Calculated properties

Calculations on Pt2Au (#15) with r2SCAN meta-GGA yield a density of states within about 0.4 eV of the Fermi level of 1.112 states/eV per atom. With DFT-LDA, we obtain for the neutral point defect Vac_Pd in PdNiGe (#129) (24-atom cell) a density of states within about 0.4 eV of the Fermi level of 0.267 states/eV per atom.